bare monoclinic HfO2(-111), F atom (bonded to Si; F-Si 1.63 Å) of intact adsorbed SiF4, coverage 0.76 per nm²; r2SCAN+rVV10 (remark: at best metastable, as a reacted form is lower); height above the adsorbate-free surface's top heavy atom: 1.4 Å
unpassivated silicon (100) in the p(2×2) tilted-dimer structure, C atom (bonded to 3 C) of intact adsorbed Pt(MeCp)Me3, adsorbed at a surface density of 0.85 × 10¹⁴ per cm²; r2SCAN+rVV10 (remark: partly dissociated, with a bond stretched by over 18%; at best metastable, as a reacted form is lower); height above the adsorbate-free surface's top heavy atom: 3.3 Å
bare β-Ga2O3(010), N atom (bonded to 2 C and Hf, and to Ga of the surface; N-C 1.47 to 1.48 Å, N-Hf 2.52 Å, N-surface Ga 1.94 Å; one of 2 alike) of intact adsorbed Hf(NMe2)4, coverage 0.73 per nm²; r2SCAN+rVV10 (remark: the surface is metastable, as it has a lower form; partly dissociated, with a bond stretched by over 18%; a bond of the surface opens); height above the adsorbate-free surface's top heavy atom: 1.9 Å
clean RuAl(110), Ru atom (bonded to 6 C, and to 2 Ru and 2 Al of the surface) of intact adsorbed RuCp2, adsorbed at a surface density of 1.00 × 10¹⁴ per cm²; r2SCAN+rVV10 (remark: partly dissociated, with a bond stretched by over 18%; at best metastable, as a reacted form is lower); height above the adsorbate-free surface's top heavy atom: 1.9 Å
clean C54-TiSi2(001), Al atom (in C2H6Al; bonded to 2 C, and to 2 Si and 2 Ti of the surface) of reacted AlHMe2 (split into C2H6Al (on Si and Ti) and H (on Si and Ti)), adsorbed at a surface density of 0.64 × 10¹⁴ per cm²; r2SCAN+rVV10 (remark: the thin slab distorts; the surface is metastable, as it has a lower form; other products may be lower); height above the adsorbate-free surface's top heavy atom: 1.8 Å
amorphous SiO2 with 2.1 OSiMe3 and 2.1 OH per nm², Br atom (bonded to Hf; Br-Hf 2.56 Å; one of 2 alike) of intact adsorbed HfBr4, coverage 0.69 per nm²; r2SCAN+rVV10 (remark: one small patch, and a learned potential made the glass; the surface is metastable, as it has a lower form); height above the adsorbate-free surface's top heavy atom: -0.2 Å
clean, distorted cubic TaN(100) surface, O atom (bonded to C, and to Ta of the surface; O-C 1.20 Å, O-surface Ta 2.28 Å; one of 2 alike) of intact adsorbed W(CO)6, adsorbed at a surface density of 0.65 × 10¹⁴ per cm²; r2SCAN+rVV10 (remark: the thin slab distorts; the surface is metastable, as it has a lower form; a lower magnetic state wasn't used); height above the adsorbate-free surface's top heavy atom: 1.5 Å
In2O3(111) (bixbyite, clean surface), F atom (in F5W; bonded to W; F-W 1.83 Å; one of 2 alike) of reacted WF6 (split into F5W (on In and O) and F (on In)), adsorbed at a surface density of 0.56 × 10¹⁴ per cm²; r2SCAN+rVV10 (remark: other products may be lower); height above the adsorbate-free surface's top heavy atom: 3.4 Å
uncovered (111) face of palladium, F atom (in F5W; bonded to W; F-W 1.89 Å; one of 4 alike) of the adsorbed product of the step WF6 → WF5* + F*, adsorbed at a surface density of 0.95 × 10¹⁴ per cm²; r2SCAN+rVV10 (remark: the product may have lower forms); height above the adsorbate-free surface's top heavy atom: 2.5 Å